Computed values

1. CuGa5S8 (space group P-42m): GGA-PBEsol min. optical phonon freq. at Γ (imag. as negative) 71.10 1/cm
2. SrCaNi2O4 (space group #47): PBE+U largest atomic spin magnetic moment 1.750 μ_B
3. HfV2MoN4 (space group P2/m), -2.4% biaxial strain in the (001) plane: GGA-PBE electronic density of states near the Fermi level (within about 0.2 eV) 0.339 states/eV per atom, strain energy Es 22.06 meV/atom, ⟨σ∥⟩ (tension positive) -15.47 GPa
4. ZrReSe4 (space group #187), uniaxial strain ∥ [11-20]: +0.8%: PBE+D3(BJ) a-axis length 3.490 angstrom, lattice parameter c 12.35 angstrom, ρ_calc 7.510 g/cm^3, average nearest-neighbor distance 2.599 angstrom, smallest first-neighbour distance of selenium 2.535 angstrom, distance from Se to its farthest first-shell neighbor 2.665 angstrom